When In2BAlN4 (I-4) (+2% biaxial strain in the (001) plane) is calculated with PET-MAD-S 1.6 (machine-learned potential), the atomic volume is 11 Å³ per atom.